Calculated properties

CoAlSi (space group I4/mmm) / r²SCAN / magnetization M: 0.04 Bohr magnetons per atom
wurtzite zinc oxide / HSE / magnetization M: 0.00 Bohr magnetons per atom; vs expt.: ZnO (P63mc): saturation moment per atom = 0.0045 μB (298 K, defect-induced, 480 nm sputtered oxygen-tuned film; thicker films diamagnetic, SQUID magnetometry)
RhZr3Te2 (space group P4mm, No. 99) / rev-vdW-DF2 / magnetization M: 0.00 Bohr magnetons per atom
Ca2BN (space group C2/m, No. 12) / r²SCAN+rVV10 / magnetization M: 0.00 Bohr magnetons per atom
LaScIrO6 (space group C2/m, No. 12) / r²SCAN / magnetization M: 0.00 Bohr magnetons per atom
copper(I) chloride (CuCl) (space group P6_3, No. 173) / r²SCAN / magnetization M: 0.00 Bohr magnetons per atom
SrAlSnH (space group P3m1) / r²SCAN / magnetization M: 0.00 Bohr magnetons per atom
MnFeSe2 (space group Ibam) / r²SCAN / magnetization M: 0.25 Bohr magnetons per atom
Eu4Bi2O (space group I4/mmm, No. 139) / r²SCAN+rVV10 (remark: the magnetic order is undecided) / magnetization M: 4.00 Bohr magnetons per atom
SnPS3 (space group Pc, No. 7) / r²SCAN / magnetization M: 0.00 Bohr magnetons per atom
LiOsWO6 (space group Pbcn, No. 60) / r²SCAN / magnetization M: 0.00 Bohr magnetons per atom
CaRhO3 (space group Cmcm) / r²SCAN (remark: the magnetic order is undecided) / magnetization M: 0.20 Bohr magnetons per atom
WC-type zirconium monosulfide / GGA-PBE / magnetization M: 0.00 Bohr magnetons per atom
CrRuBr6 (space group R3, No. 146) / r²SCAN+U+rVV10 / magnetization M: 0.00 Bohr magnetons per atom
Mg2Ir3Ga (space group P-3m1, No. 164) / r²SCAN / magnetization M: 0.00 Bohr magnetons per atom
NaSrFeH6 (space group F-43m, No. 216) / r²SCAN / magnetization M: 0.00 Bohr magnetons per atom
NbNi2Si2 (space group I4/mmm) / r²SCAN / magnetization M: 0.00 Bohr magnetons per atom
NiVO4 (space group C2/c, No. 15) / r²SCAN / magnetization M: 0.00 Bohr magnetons per atom
AgAlSiTe4 (space group I-4) / HSE / magnetization M: 0.00 Bohr magnetons per atom
SrGeB2Se6 (space group P3_2, No. 145) / GGA-PBEsol / magnetization M: 0.00 Bohr magnetons per atom
Mg2Ag3 (space group P2/m) / r²SCAN / magnetization M: 0.00 Bohr magnetons per atom
Zr6Co16Si7 G phase / r²SCAN / magnetization M: 0.00 Bohr magnetons per atom
scheelite LuCrO4 / r²SCAN / magnetization M: 0.00 Bohr magnetons per atom
BaMgSiS4 (space group P-42m, No. 111) / r²SCAN+rVV10 / magnetization M: 0.00 Bohr magnetons per atom
Zr3Al (space group Pm-3n, No. 223) / GGA-PBE / magnetization M: 0.00 Bohr magnetons per atom
Rb6O(O2)2 (space group R-3, No. 148) / r²SCAN+rVV10 / magnetization M: 0.00 Bohr magnetons per atom
PNH3Br3 (space group P-1, No. 2) / r²SCAN+D4 / magnetization M: 0.00 Bohr magnetons per atom
MgNbAu2 (space group Fm-3m, No. 225) / r²SCAN / magnetization M: 0.00 Bohr magnetons per atom
ScMn2B2 (space group I4/mmm, No. 139) / r²SCAN / magnetization M: 0.00 Bohr magnetons per atom
MnOF (space group P4_12_12, No. 92) / HSE / magnetization M: 0.00 Bohr magnetons per atom
TmMg8 (space group P-31m, No. 162) / r²SCAN (remark: 4f moments left out) / magnetization M: 0.00 Bohr magnetons per atom
U3Rh2CuZn3H2 (space group P-62m) / r²SCAN / magnetization M: 0.00 Bohr magnetons per atom